transition-state theory on ωB97M-V//r2SCAN+rVV10 run on (2×1) phase of H-covered Si(001), reaction BCl3(g) + H* → BCl2* + HCl(g) (exchange with a surface group; the two bonds swap partners) at a surface Ge atom next to Ge, cell cross-section 2.36 nm² parallel to the surface (remark: not checked against measurements) finished: common logarithm of the rate constant in s⁻¹ for the adsorbed reactant to cross the barrier at 800 °C = 4.9
transition-state theory on HSE06-D3(BJ)//r2SCAN+rVV10 run on β-phase Si3N4(0001) with mixed surface termination, 6.0 NH2 plus 6.0 NH per nm², etch step (*N)2(*NH)SiF + H2O(g) + H2O(g) → (*N)2SiF(OH)···*NH2 + H2O(g) (H2O adding across the Si-N back bond (to *NH), with a second H2O as the proton's relay), simulation cell with a 1.50 nm² cross-section parallel to the surface (remark: r2SCAN+rVV10 missed its lab check on barriers; a lower path may exist) finished: lg(k/s⁻¹) at 25 °C, reactant already adsorbed = -18.8, lg(k/s⁻¹) at 250 °C, reactant already adsorbed = -5.9, lg(k/s⁻¹) at 600 °C, reactant already adsorbed = 1.0
transition-state theory on rev-vdW-DF2//r2SCAN+rVV10 run on OH-terminated amorphous SiO2 (4.1 OH/nm²), reaction O-H* + Si(nPr)(OMe)3 → O-Si(OMe)3* + C3H8 (first ligand exchange), cell cross-section 1.45 nm² parallel to the surface (remark: r2SCAN+rVV10 missed its lab check on barriers; one patch of a glass that a learned potential made) finished: common logarithm of the rate constant in s⁻¹ for the adsorbed reactant to cross the barrier at 100 °C = -15.0, common logarithm of the rate constant in s⁻¹ for the adsorbed reactant to cross the barrier at 200 °C = -9.2, common logarithm of the rate constant in s⁻¹ for the adsorbed reactant to cross the barrier at 300 °C = -5.3, common logarithm of the rate constant in s⁻¹ for the adsorbed reactant to cross the barrier at 400 °C = -2.6
transition-state theory on HSE06-D3(BJ)//r2SCAN+rVV10 run on H-Si(110) surface with each top Si atom singly terminated, etch step (*Si)(*SiH)2SiH + HF(g) + H2O(g) → (*Si)(*SiH)SiHF + *SiH2 + H2O(g) (HF breaking the Si-Si chain bond, with H2O as the proton's relay), computational cell spanning 1.25 nm² in the surface plane (remark: r2SCAN+rVV10 missed its lab check on barriers; a lower path may exist) finished: log10 of the rate constant in s⁻¹ for passage from the adsorbed state through the TS at 25 °C = -25.3, log10 of the rate constant in s⁻¹ for passage from the adsorbed state through the TS at 250 °C = -10.0, log10 of the rate constant in s⁻¹ for passage from the adsorbed state through the TS at 600 °C = -2.0
transition-state theory on RPBE//r2SCAN+rVV10 run on otherwise H-covered Ge(001)-2×1 under −3.0% in-plane strain, reaction Cl* + H* → HCl(g) (recombinative desorption) with one atom from each of two neighbouring top atoms that aren't dimerised (GeH-Cl and GeH-H), cell cross-section 2.41 nm² parallel to the surface (remark: r2SCAN+rVV10 missed its lab check on barriers; a lower path may exist) finished: decadic logarithm of the kinetic constant for passing over the barrier, k in s⁻¹, at 300 °C = -0.2, decadic logarithm of the kinetic constant for passing over the barrier, k in s⁻¹, at 400 °C = 1.8, decadic logarithm of the kinetic constant for passing over the barrier, k in s⁻¹, at 500 °C = 3.3
transition-state theory on rev-vdW-DF2//r2SCAN+rVV10 run on Nb(110) with 7.3 F/nm² on the terrace, etch step *NbOF + *F → NbOF2(g) (the Nb is an adatom, and takes F from the terrace), simulation cell with a 1.23 nm² cross-section parallel to the surface (remark: not checked against measurements; the products lie above the transition state) finished: decimal logarithm of the rate constant for surmounting the barrier (s⁻¹) at T = 25 °C = 0.2, decimal logarithm of the rate constant for surmounting the barrier (s⁻¹) at T = 250 °C = 5.8, decimal logarithm of the rate constant for surmounting the barrier (s⁻¹) at T = 600 °C = 8.9
transition-state theory on r2SCAN+rVV10 run on clean molybdenum (110) surface, reaction WCl4* → WCl3* + Cl* (further dissociation; following WCl5 → WCl4* + Cl*; the grafted W is bonded to four Mo of the surface), cell cross-section 1.12 nm² parallel to the surface (remark: not checked against measurements) finished: decadic logarithm of the kinetic constant for passing over the barrier, k in s⁻¹, at 100 °C = 10.0, decadic logarithm of the kinetic constant for passing over the barrier, k in s⁻¹, at 200 °C = 10.5, decadic logarithm of the kinetic constant for passing over the barrier, k in s⁻¹, at 300 °C = 10.8, decadic logarithm of the kinetic constant for passing over the barrier, k in s⁻¹, at 400 °C = 11.0
transition-state theory on r2SCAN+rVV10 run on Ru(0001) with 4.0 Br/nm² on the terrace, etch step *RuBr + *Br → RuBr2(g) (the Ru is an adatom, and takes Br from the terrace), simulation cell with a 1.01 nm² cross-section parallel to the surface (remark: not checked against measurements; a higher saddle may lie on the way; the products lie above the transition state) finished: decimal logarithm of the rate constant for surmounting the barrier (s⁻¹) at T = 25 °C = 4.1, decimal logarithm of the rate constant for surmounting the barrier (s⁻¹) at T = 250 °C = 7.6, decimal logarithm of the rate constant for surmounting the barrier (s⁻¹) at T = 600 °C = 9.5
transition-state theory on HSE06-D3(BJ)//r2SCAN+rVV10 run on hydroxylated monoclinic-phase HfO2 (-111), OH site density 2.3 per nm² terminal plus 2.3 per nm² bridging, reaction O-H* + Si(OEt)4 → O-Si(OEt)3* + EtOH (first ligand exchange), cell cross-section 1.31 nm² parallel to the surface (remark: r2SCAN+rVV10 missed its lab check on barriers; the products lie above the transition state) finished: common logarithm of the rate constant in s⁻¹ for the adsorbed reactant to cross the barrier at 100 °C = 5.0, common logarithm of the rate constant in s⁻¹ for the adsorbed reactant to cross the barrier at 200 °C = 6.6, common logarithm of the rate constant in s⁻¹ for the adsorbed reactant to cross the barrier at 300 °C = 7.7, common logarithm of the rate constant in s⁻¹ for the adsorbed reactant to cross the barrier at 400 °C = 8.4
transition-state theory on rev-vdW-DF2//r2SCAN+rVV10 run on Au(111) with 7.7 F per nm² on its terrace, etch step *AuF + *F → AuF2(g) (the Au is an adatom, and takes F from the terrace), 1.16 nm² cell (remark: not checked against measurements; the initial surface has a lower form; the products lie above the transition state) finished: decimal logarithm of the rate constant for surmounting the barrier (s⁻¹) at T = 25 °C = 11.7, decimal logarithm of the rate constant for surmounting the barrier (s⁻¹) at T = 250 °C = 12.1, decimal logarithm of the rate constant for surmounting the barrier (s⁻¹) at T = 600 °C = 12.3
transition-state theory on rev-vdW-DF2//r2SCAN+rVV10 run on 4H-polytype SiC, (0001) surface with bilayer steps, remaining dangling bonds terminated by H, reaction Br* + H* → HBr(g) (recombinative desorption) at an atom of a step's edge and a top atom bonded to it (C-Br and Si-H), cell cross-section 2.62 nm² parallel to the surface (remark: r2SCAN+rVV10 missed its lab check on barriers; a spin crossing wasn't calculated; a structure isn't fully relaxed; its electronic state is in doubt) finished: decadic logarithm of the kinetic constant for passing over the barrier, k in s⁻¹, at 1100 °C = 6.3, decadic logarithm of the kinetic constant for passing over the barrier, k in s⁻¹, at 1350 °C = 7.5, decadic logarithm of the kinetic constant for passing over the barrier, k in s⁻¹, at 1600 °C = 8.4
transition-state theory on HSE06-D3(BJ)//r2SCAN+rVV10 run on otherwise clean Si0.75Ge0.25(001)-2×1, strained to the lattice of Si (−1.0%), reaction Cl* + H* → HCl(g) (recombinative desorption) at neighbouring atoms of two dimers in one row (Ge-Cl and Ge-H), 2.36 nm² cell (remark: r2SCAN+rVV10 missed its lab check on barriers; one random arrangement of the alloy; the products lie above the transition state; the saddle may be that of another motion) finished: decadic logarithm of the kinetic constant for passing over the barrier, k in s⁻¹, at 400 °C = 4.3, decadic logarithm of the kinetic constant for passing over the barrier, k in s⁻¹, at 600 °C = 6.7, decadic logarithm of the kinetic constant for passing over the barrier, k in s⁻¹, at 800 °C = 8.1, decadic logarithm of the kinetic constant for passing over the barrier, k in s⁻¹, at 1000 °C = 9.1